At the DFT-r2SCAN level, an In atom (with a share of the trapped electrons; neighbours O at 2.14, 2.16 and 2.16 Å; H at 2.01 Å; nearest metal Zn at 2.76 Å; 1.71 Å from the defect) at an O vacancy holding one H (charge -1; as H on metal; the missing O was bonded to 4 In; nearest metals In at 1.7 Å, In at 2.4 Å, In at 2.5 Å, In at 2.5 Å and Zn at 2.8 Å) in a-InZnO (In:Zn = 2:1) (remark: a learned potential made the glass; it may ionize in a larger cell; metals trap two of the electrons, and in HSE06 such forms are almost never as stable as charge +1; includes a lasting rearrangement of the glass) shows a change in s-orbital occupation in the atomic sphere relative to the same atom in the defect-free structure of 0.09.
At the DFT-r2SCAN level, a Ga atom (with a share of the trapped electrons; neighbours O at 1.85, 1.85 and 1.89 Å; nearest metal Ga at 2.38 Å; 4.75 Å from the defect) at interstitial H (charge -1; as a hydroxyl; nearest metals Ga at 2.4 Å, Zn at 2.5 Å, Ga at 2.7 Å, Zn at 2.8 Å and Ga at 2.9 Å) in amorphous Ga-Zn oxide (Ga:Zn = 2:1) (remark: a learned potential made the glass; metals trap two of the electrons; includes a lasting rearrangement of the glass) shows a change in s-orbital occupation in the atomic sphere relative to the same atom in the defect-free structure of 0.09.
According to DFT-r2SCAN, an In atom (with a share of the trapped electrons; neighbours O at 2.02, 2.16 and 2.29 Å; nearest metal In at 2.89 Å; 2.79 Å from the defect) at interstitial H (charge -1; as a hydroxyl; nearest metals Zn at 2.6 Å, In at 2.6 Å, In at 2.7 Å, In at 2.8 Å and In at 2.8 Å) in a-InZnO (In:Zn = 5:1) (remark: a learned potential made the glass; it may ionize in a larger cell; metals trap two of the electrons, and in HSE06 such forms are almost never as stable as charge +1; includes a lasting rearrangement of the glass) has a change in s-orbital occupation in the atomic sphere relative to the same atom in the defect-free structure of 0.18.
At the DFT-r2SCAN level, a Ga atom (with a share of the trapped electrons; neighbours O at 1.87, 1.91 and 1.94 Å; nearest metal Ga at 2.47 Å; 1.45 Å from the defect) at an O vacancy (charge 0; the missing O was bonded to 3 Ga; nearest metals Ga at 1.4 Å, Ga at 1.7 Å, Ga at 2.1 Å, Ga at 3.1 Å and Ga at 3.6 Å) in a-InGaO (In:Ga = 1:5) (remark: a learned potential made the glass) shows a change in s-orbital occupation in the atomic sphere relative to the same atom in the defect-free structure of 0.12.